Simulation summary

Task: estimate the DD-r²SCAN result for the complex formed by a missing germanium atom and a missing germanium atom in zincblende Si0.5Ge0.5 (ordered-alloy cell, N↑ − N↓ equivalent to 1 μB with defect charge -1 and 0 μB with defect charge -2) (remark: the same atoms are lower as another defect).
Answer: configuration coordinate displacement ΔQ for the -1/-2 transition 2.98 amu^½ Å and maximum ionic displacement between the -1 and -2 charge states 0.30 Å

Task: estimate the DD-r²SCAN result for a missing boron atom in hexagonal boron nitride (net spin moment: 1 μB for charge -2, 0 μB for charge -3, metastable defect configuration for charge -2) (remark: an unsure charge correction).
Answer: configuration coordinate displacement ΔQ for the -2/-3 transition 4.73 amu^½ Å and maximum ionic displacement between the -2 and -3 charge states 0.84 Å

Task: estimate the HISS result for the complex formed by substitutional nitrogen and the vacancy in cubic diamond (carbon) (total magnetization (μB): 0 for q = +1, 1 for q = 0) (remark: may be a broken-symmetry spin state).
Answer: configuration coordinate displacement ΔQ for the +1/0 transition 0.32 amu^½ Å and maximum ionic displacement between the +1 and 0 charge states 0.04 Å

Q: What does HSE06 give for interstitial-type O defect near the boundary of non-crystalline Al2O3 on non-crystalline In3GaZn2O8 (located 2.9 Å from interface 2 within a-Al2O3, at q = +2 bonded to 2 Al + 1 In, at q = -2 bonded to 2 Al + 1 Zn) (remark: one site in one model; a metastable level; the defect moves or rebonds away from this site; its depth differs with its charge; this method missed its lab check; includes rebonding)?
A: The configuration coordinate displacement ΔQ for the 0/-1 transition is 12.8 amu^½ Å.

Task: estimate the DD-r²SCAN result for copper on the zirconium site in monoclinic zirconia (total magnetization (μB): 1 for q = -2, 0 for q = -3).
Answer: configuration coordinate displacement ΔQ for the -2/-3 transition 2.33 amu^½ Å and maximum ionic displacement between the -2 and -3 charge states 0.28 Å

Task: estimate the DD-r²SCAN result for the complex formed by germanium on the silicon site and hydrogen at an interstitial site in α-quartz silica [P3221] (total magnetization (μB): 0 for q = +1, 1 for q = 0) (remark: it has rearranged away from the named sites; one charge is never the lowest (negative U)).
Answer: configuration coordinate displacement ΔQ for the +1/0 transition 9.07 amu^½ Å and maximum ionic displacement between the +1 and 0 charge states 0.93 Å

Task: estimate the DD-r²SCAN result for O on N's site in Si2N2O [Cmc21] (net spin 0 μB at charge -1 and 1 μB at charge -2, in a metastable form at charge -1) (remark: one charge is never the lowest (negative U)).
Answer: configuration coordinate displacement ΔQ for the -1/-2 transition 4.83 amu^½ Å and maximum ionic displacement between the -1 and -2 charge states 0.47 Å

Task: estimate the r²SCAN result for the complex formed by substitutional indium and oxygen at an interstitial site in diamond cubic silicon [Fd-3m] (total magnetization (μB): 0 for q = +1, 1 for q = 0) (remark: one charge would lose its carrier to a band).
Answer: configuration coordinate displacement ΔQ for the +1/0 transition 2.61 amu^½ Å and maximum ionic displacement between the +1 and 0 charge states 0.21 Å

Task: estimate the HSE06+D3(BJ) result for an O vacancy near the interface of a-SiO2 on ML MoS2 (distance to interface 1 = 6.1 Å, in a-SiO2, Si coordination number 2) (remark: one site in one model; a metastable level; this method missed its lab check; includes rebonding).
Answer: configuration coordinate displacement ΔQ for the +1/0 transition 26.2 amu^½ Å

Task: estimate the HISS result for gold on the aluminum site in w-aluminum nitride (total magnetization (μB): 3 for q = +1, 2 for q = 0).
Answer: configuration coordinate displacement ΔQ for the +1/0 transition 2.22 amu^½ Å and maximum ionic displacement between the +1 and 0 charge states 0.14 Å

Task: estimate the HISS result for the complex formed by sulfur on the carbon site and a native carbon interstitial in 4H-silicon carbide [P63mc] (h configuration on the C sublattice, M(q = 0) = 0 μ_B, M(q = -1) = 1 μ_B) (remark: it has rearranged away from the named sites).
Answer: configuration coordinate displacement ΔQ for the 0/-1 transition 1.13 amu^½ Å and maximum ionic displacement between the 0 and -1 charge states 0.14 Å

Task: estimate the r²SCAN result for the complex formed by germanium on the aluminum site and a missing oxygen atom in α-alumina [R-3c] (total magnetization (μB): 0 for q = -1, 1 for q = -2).
Answer: configuration coordinate displacement ΔQ for the -1/-2 transition 7.22 amu^½ Å and maximum ionic displacement between the -1 and -2 charge states 0.76 Å

Task: estimate the HSE06 result for gold on the titanium site in antiferrodistortive strontium titanate (total magnetization (μB): 0 for q = -1, 1 for q = -2) (remark: one charge is never the lowest (negative U); depends on the cell's size; may include a distortion of the host itself).
Answer: configuration coordinate displacement ΔQ for the -1/-2 transition 1.93 amu^½ Å and maximum ionic displacement between the -1 and -2 charge states 0.16 Å

Task: estimate the DD-r²SCAN result for the complex formed by hydrogen at an interstitial site and a native oxygen interstitial in c-indium oxide (total magnetization (μB): 1 for q = 0, 0 for q = -1) (remark: one charge is never the lowest (negative U)).
Answer: configuration coordinate displacement ΔQ for the 0/-1 transition 4.19 amu^½ Å and maximum ionic displacement between the 0 and -1 charge states 0.20 Å

Task: estimate the r²SCAN result for Ca on Ga's site next to a vacancy of Ga in beta-Ga2O3 [C2/m] (on the Ga site with 4 O neighbours at a mean 1.84 Å and the Ga site with 4 O neighbours at a mean 1.84 Å, net spin 3 μB at charge +3 and 4 μB at charge +2) (remark: it has rearranged away from the named sites; the same atoms are lower as another defect; the spin is unsure; one charge is never the lowest (negative U); one charge would lose its carrier to a band).
Answer: configuration coordinate displacement ΔQ for the +3/+2 transition 4.13 amu^½ Å and maximum ionic displacement between the +3 and +2 charge states 0.65 Å